First-principles data

compound & case & functional & remark & surface reaction energy ΔE, each adsorbate in its own cell [eV] \\
\hline
Si3H8* → SiH3SiHSiH3* + H* step on a CoSi(100) slab with Co/Si termination and 2.6 acac per nm² already adsorbed & 1.56 nm² cell, acac: acetylacetonate & r2SCAN+rVV10//rev-vdW-DF2 & not checked against measurements; an adsorbate has partly split; it may split as it lands; the slab's lower magnetic state isn't used & -0.09 \\